DFT results

Formula, Space group, Theory, Result
Lu3Os, Pnma, r²SCAN, DOS at E_F with SOC 0.65 per eV per atom; cohesive energy per atom with spin-orbit coupling (SOC) 5.39 eV per atom
Y7Pt2Se2, Imm2, r²SCAN, DOS at E_F with SOC 0.70 per eV per atom
TiWMn2, P4/mmm, r²SCAN, DOS at E_F with SOC 0.22 per eV per atom; cohesive energy per atom with spin-orbit coupling (SOC) 4.73 eV per atom
YHfAu4, P4/mmm, r²SCAN, DOS at E_F with SOC 0.23 per eV per atom